According to r²SCAN, Pt_{Y} in YAl3N4 [No. 8] (an ordered alloy) (remark: the spin is unsure) has a local moment on the Pt atom (charge +2, in its PAW sphere) of 0.32 μB, a local moment on the Pt atom (charge 0, in its PAW sphere) of 0.37 μB and a local moment on the Pt atom (charge -2, in its PAW sphere) of 0.37 μB.